Simulation summary

## Ni3GeSi, (11-20) film, about 8 Å thick (on the ordered crystal's own axes), with V for the outermost Ge
DFT-PBEsol results
work function φ: 4.99 eV

## (100) ScNiSn surface (Pnma), film thickness 6.6 Å
HSE12 results
work function φ: 4.08 eV

## ZrIrAs (Imm2), (100) surface, 8.3 Å film
mBEEF results
work function φ: 4.43 eV

## In2CuAu3Sn3 (P3m1), (11-20) surface, 6.9 Å film
r2SCAN+SOC results
work function φ: 4.40 eV

## (100) Sc2MnGe2 surface (P4/mbm), film thickness 13.0 Å
DFT (r2SCAN) results
remark: not the ground state
work function φ: 3.33 eV

## (100) ScRuCoP2 surface (I-4m2), film thickness 3.8 Å
MS0 results
work function φ: 4.31 eV

## (11-20) YHf2N3 surface (P-3m1), film thickness 8.1 Å
DFT (r2SCAN) results
work function φ: 2.98 eV

## (100) PdIn2 surface (I4/mcm), film thickness 13.1 Å
DFT-PBEsol results
work function φ: 3.90 eV

## (110) MnAgZn surface (P4/nmm), film thickness 3.9 Å
r2SCAN+rVV10 results
work function φ: 4.55 eV

## (100) LaNi2BiAs surface (P4/nmm), film thickness 6.6 Å
DFT (LDA) results
remark: doubtful: the cells may differ in a second way, such as a distortion that only some of them made, so their differences needn't come from the stated change
work function φ: 4.04 eV

## (100) Ru3Al2B2 surface (Cmmm), film thickness 7.6 Å
DFT (r2SCAN) results
work function φ: 4.41 eV

## (110) YScAgZn surface (F-43m), film thickness 4.9 Å
AM05 results
work function φ: 2.60 eV

## (100) Ca3Mg2Ga surface (Cmmm), film thickness 8.0 Å
TASK results
work function φ: 2.81 eV

## (100) Sc4Ru3Co surface (I4/mmm), film thickness 11.1 Å
hybrid DFT (HSE06) results
work function φ: 3.92 eV

## (10-11) Ti2Au2C surface (R-3m), film thickness 5.2 Å
AM05 results
work function φ: 3.59 eV

## (101) MgSc4Ag5 surface (P4/mmm), film thickness 9.8 Å
hybrid DFT (HSE06) results
work function φ: 3.57 eV